Calculated properties

Formula	Symmetry	Case	Method	Remark	Result
AlBAs2	I212121	P substituting for As (site 1 of 3), 1 in 16	GGA-PBEsol	-	computed widest gap near the Fermi level 0.739 eV; computed gap between filled and empty levels 0.739 eV
MgTe	Fm-3m	neutral Mg vacancy, 54-atom cell, Te-rich	r2SCAN+D3(BJ)-ATM	-	formation energy 1.25 eV
TiHfAs₂Br₂	Pm, monoclinic	-	PBE+D3(BJ)	-	lattice constant a 6.135 Å; lattice constant b 3.650 Å; lattice constant c 6.321 Å; density 6.289 g/cm³; mean distance to the nearest neighbour 2.588 Å; β of the conventional cell 90.00 °
Sc3In2N5	Immm	-	GGA-PBE	doubtful: it includes the strain energy of another functional's geometry	formation energy -1.01 eV per atom